At the HISS + transition-state theory with a kT/h prefactor level, an As3≡Ga• dangling bond near the HfO2/GaAs(110) interface (1.0 Å into the GaAs from interface 2, the lower (110) face of GaAs against HfO2, total charge 0, reaction: Ga• + HCl → Ga-Cl + H) (remark: one path at one site in one model; the released atom ends up bonded, not free; an end point may not be fully relaxed; not checked against measurements) shows a log10 of the zero-point-energy-corrected forward reaction frequency in Hz (s⁻¹) at 125 °C of 8.3, a log10 of the zero-point-energy-corrected forward reaction frequency in Hz (s⁻¹) at 400 °C of 10.4, a log10 of the reverse-reaction rate per second with zero-point vibrational energy correction, 125 °C of -6.1 and a log10 of the reverse-reaction rate per second with zero-point vibrational energy correction, 400 °C of 1.9. At the RPBE + transition-state theory with a kT/h prefactor level, a regular Si-O bond near the interface of amorphous-SiO2-supported orthorhombic HfO2(100) (0.6 Å into the amorphous SiO2 from interface 1, total charge 0, reaction: Si-O + H2 → Si-H + H-O) (remark: one path at one site in one model; may include a change elsewhere in the stack; not checked against measurements) shows a log10 of the zero-point-energy-corrected forward reaction frequency in Hz (s⁻¹) at 125 °C of -24.2, a log10 of the zero-point-energy-corrected forward reaction frequency in Hz (s⁻¹) at 400 °C of -8.8, a log10 of the reverse-reaction rate per second with zero-point vibrational energy correction, 125 °C of 6.7 and a log10 of the reverse-reaction rate per second with zero-point vibrational energy correction, 400 °C of 9.5. At the HSE06 + transition-state theory with a kT/h prefactor level, a regular O atom near the interface of SiO2 on 4H-SiC(1-100) (1.1 Å into the amorphous SiO2 from interface 1, total charge +1, reaction: H in a bond of the channel → H on the interface's O) (remark: one path at one site in one model; not checked against measurements) shows a log10 of the zero-point-energy-corrected forward reaction frequency in Hz (s⁻¹) at 125 °C of -1.4, a log10 of the zero-point-energy-corrected forward reaction frequency in Hz (s⁻¹) at 400 °C of 4.7, a log10 of the reverse-reaction rate per second with zero-point vibrational energy correction, 125 °C of -11.3 and a log10 of the reverse-reaction rate per second with zero-point vibrational energy correction, 400 °C of -1.2. According to r2SCAN + transition-state theory with a kT/h prefactor, an O vacancy near the interface of SiO2 on a Si0.75Ge0.25(001) layer strained to the Si lattice (5.7 Å into the amorphous SiO2 from interface 1, total charge 0, reaction: Si-Si + HF → Si-F + H-Si) (remark: one path at one site in one model; the reactants have a lower arrangement; not checked against measurements) has a log10 of the zero-point-energy-corrected forward reaction frequency in Hz (s⁻¹) at 125 °C of -0.4 and a log10 of the zero-point-energy-corrected forward reaction frequency in Hz (s⁻¹) at 400 °C of 5.2. According to r2SCAN+rVV10 + transition-state theory with a kT/h prefactor, near-interface trivalent silicon (two Si back bonds, one O back bond), HfSiO4 on Si(001) (0.6 Å into the Si from interface 2, the lower (001) face of Si against HfSiO4, total charge 0, reaction: Si-H + H2O → Si-OH + H2) (remark: one path at one site in one model; not checked against measurements) has a log10 of the zero-point-energy-corrected forward reaction frequency in Hz (s⁻¹) at 125 °C of -4.1, a log10 of the zero-point-energy-corrected forward reaction frequency in Hz (s⁻¹) at 400 °C of 3.1, a log10 of the reverse-reaction rate per second with zero-point vibrational energy correction, 125 °C of -3.9 and a log10 of the reverse-reaction rate per second with zero-point vibrational energy correction, 400 °C of 3.2. At the RPBE + transition-state theory with a kT/h prefactor level, a N3≡Ga• dangling bond near the Al2O3/Al0.25Ga0.75N(0001) interface (0.9 Å into the Al0.25Ga0.75N from interface 1, the Ga face, (0001), of Al0.25Ga0.75N against Al2O3, total charge 0, reaction: among the atoms of Ga-F + H2O, a step that breaks Ga-F, O-Al, Al-F and O-H and forms O-H, Al-O and Al-F) (remark: one path at one site in one model; a more direct path may be much lower; the reactants have a lower arrangement; not checked against measurements) shows a log10 of the zero-point-energy-corrected forward reaction frequency in Hz (s⁻¹) at 125 °C of 2.2 and a log10 of the zero-point-energy-corrected forward reaction frequency in Hz (s⁻¹) at 400 °C of 6.8. At the LC-ωPBE + transition-state theory with a kT/h prefactor level, a dangling bond of O3≡Ge• type near the Ge(001)/GeO2 interface (3.7 Å into the amorphous GeO2 from interface 2, total charge 0, reaction: Ge• + HF → Ge-F + H) (remark: one path at one site in one model; the path isn't fully converged; not checked against measurements) shows a log10 of the zero-point-energy-corrected forward reaction frequency in Hz (s⁻¹) at 125 °C of -8.0, a log10 of the zero-point-energy-corrected forward reaction frequency in Hz (s⁻¹) at 400 °C of 0.8, a log10 of the reverse-reaction rate per second with zero-point vibrational energy correction, 125 °C of 2.3 and a log10 of the reverse-reaction rate per second with zero-point vibrational energy correction, 400 °C of 6.9. According to HISS + transition-state theory with a kT/h prefactor, a normal Si-O bond close to the Si(001)/HfO2 interface (0.4 Å into the Si from interface 1, the upper (001) face of Si against HfO2, total charge 0, reaction: among the atoms of Si-O + HF, a step that breaks Si-O, Hf-O, O-Hf, O-H, Hf-F, Hf-O, O-Hf, Hf-O and Hf-F and forms Si-F, O-H, O-Hf, O-Hf, Hf-O, Hf-O and O-Hf) (remark: one path at one site in one model; a more direct path may be much lower; may include a change elsewhere in the stack; not checked against measurements) has a log10 of the zero-point-energy-corrected forward reaction frequency in Hz (s⁻¹) at 125 °C of -22.6, a log10 of the zero-point-energy-corrected forward reaction frequency in Hz (s⁻¹) at 400 °C of -7.8, a log10 of the reverse-reaction rate per second with zero-point vibrational energy correction, 125 °C of 9.3 and a log10 of the reverse-reaction rate per second with zero-point vibrational energy correction, 400 °C of 11.0. At the HSE06 + transition-state theory with a kT/h prefactor level, a Ga dangling bond (backed by three N) near the interface of Al2SiO5 on GaN(0001) (0.9 Å into the GaN from interface 1, the Ga face, (0001), of GaN against Al2SiO5, total charge 0, reaction: Ga-H + H′2 → Ga-H′ + HH′) (remark: one path at one site in one model; not checked against measurements) shows a log10 of the zero-point-energy-corrected forward reaction frequency in Hz (s⁻¹) at 125 °C of 1.7, a log10 of the zero-point-energy-corrected forward reaction frequency in Hz (s⁻¹) at 400 °C of 6.5, a log10 of the reverse-reaction rate per second with zero-point vibrational energy correction, 125 °C of 5.1 and a log10 of the reverse-reaction rate per second with zero-point vibrational energy correction, 400 °C of 8.5. According to HISS + transition-state theory with a kT/h prefactor, a Ga dangling bond back-bonded to three N atoms near the interface of SiO2 on the polar faces of Al0.25Ga0.75N (0.6 Å into the Al0.25Ga0.75N from interface 1, the metal face, (0001), of Al0.25Ga0.75N against SiO2, total charge 0, reaction: Ga-F + H2O → Ga-OH + HF) (remark: one path at one site in one model; more than one step, with one saddle converged; not checked against measurements) has a log10 of the zero-point-energy-corrected forward reaction frequency in Hz (s⁻¹) at 125 °C of -4.4 and a log10 of the zero-point-energy-corrected forward reaction frequency in Hz (s⁻¹) at 400 °C of 2.9. At the HISS + transition-state theory with a kT/h prefactor level, a dangling bond on an N atom bonded to two Al and one Ga, near Si3N4/polar-Al0.25Ga0.75N interfaces (0.8 Å into the Al0.25Ga0.75N from interface 2, the N face, (000-1), of Al0.25Ga0.75N against Si3N4, total charge 0, reaction: N-H → bare N + H on a nearby anion) (remark: one path at one site in one model; not checked against measurements) shows a log10 of the zero-point-energy-corrected forward reaction frequency in Hz (s⁻¹) at 125 °C of 1.2, a log10 of the zero-point-energy-corrected forward reaction frequency in Hz (s⁻¹) at 400 °C of 6.2, a log10 of the reverse-reaction rate per second with zero-point vibrational energy correction, 125 °C of 2.1 and a log10 of the reverse-reaction rate per second with zero-point vibrational energy correction, 400 °C of 6.8. At the r2SCAN + transition-state theory with a kT/h prefactor level, a Ge dangling bond, two Ge and one Si backbonds, near the SiO2/Si0.25Ge0.75(001) interface with relaxed Si0.25Ge0.75 (0.5 Å into the Si0.25Ge0.75 from interface 2, total charge 0, reaction: Ge-H → bare Ge + H in a nearby bond) (remark: one path at one site in one model; more than one step, with one saddle converged; the same calculation in HSE06 missed its lab check) shows a log10 of the zero-point-energy-corrected forward reaction frequency in Hz (s⁻¹) at 125 °C of -12.1, a log10 of the zero-point-energy-corrected forward reaction frequency in Hz (s⁻¹) at 400 °C of -1.7, a log10 of the reverse-reaction rate per second with zero-point vibrational energy correction, 125 °C of 4.6 and a log10 of the reverse-reaction rate per second with zero-point vibrational energy correction, 400 °C of 8.2. According to r2SCAN + transition-state theory with a kT/h prefactor, SiO2/Si(110) interface with a nearby oxygen vacancy (5.0 Å into the amorphous SiO2 from interface 1, total charge 0, reaction: Si-Si + H2 → Si-H + H-Si) (remark: one path at one site in one model; not checked against measurements) has a log10 of the zero-point-energy-corrected forward reaction frequency in Hz (s⁻¹) at 125 °C of -13.2, a log10 of the zero-point-energy-corrected forward reaction frequency in Hz (s⁻¹) at 400 °C of -2.3, a log10 of the reverse-reaction rate per second with zero-point vibrational energy correction, 125 °C of -18.2 and a log10 of the reverse-reaction rate per second with zero-point vibrational energy correction, 400 °C of -5.2. At the r2SCAN+rVV10 + transition-state theory with a kT/h prefactor level, an O vacancy near the interface of amorphous Al2O3 on monolayer MoS2 (2.1 Å into the amorphous Al2O3 from interface 1, total charge 0, reaction: the O vacancy + H2 → 2 H on its cations) (remark: one path at one site in one model; may include a change elsewhere in the stack; not checked against measurements) shows a log10 of the zero-point-energy-corrected forward reaction frequency in Hz (s⁻¹) at 125 °C of 8.8, a log10 of the zero-point-energy-corrected forward reaction frequency in Hz (s⁻¹) at 400 °C of 10.7, a log10 of the reverse-reaction rate per second with zero-point vibrational energy correction, 125 °C of -3.8 and a log10 of the reverse-reaction rate per second with zero-point vibrational energy correction, 400 °C of 3.3. According to HISS + transition-state theory with a kT/h prefactor, V_N near the interface of coherently strained Al0.25Ga0.75N on GaN(0001) (0.9 Å into the GaN from interface 2, the N face, (000-1), of GaN against Al0.25Ga0.75N, total charge +2, reaction: H in the N vacancy → the vacancy + H on a nearby anion) (remark: one path at one site in one model; not checked against measurements) has a log10 of the zero-point-energy-corrected forward reaction frequency in Hz (s⁻¹) at 125 °C of -19.8, a log10 of the zero-point-energy-corrected forward reaction frequency in Hz (s⁻¹) at 400 °C of -6.2, a log10 of the reverse-reaction rate per second with zero-point vibrational energy correction, 125 °C of 2.2 and a log10 of the reverse-reaction rate per second with zero-point vibrational energy correction, 400 °C of 6.8. At the HISS + transition-state theory with a kT/h prefactor level, a Ge dangling bond bonded to two Si atoms and one Ge atom near the interface between SiO2 and fully relaxed Si0.5Ge0.5(001) (0.5 Å into the Si0.5Ge0.5 from interface 2, total charge +1, reaction: Ge-H + H in a bond of the channel → bare Ge + H2) (remark: one path at one site in one model; the reactants have a lower arrangement; the same calculation in HSE06 missed its lab check) shows a log10 of the zero-point-energy-corrected forward reaction frequency in Hz (s⁻¹) at 125 °C of 0.2 and a log10 of the zero-point-energy-corrected forward reaction frequency in Hz (s⁻¹) at 400 °C of 5.6.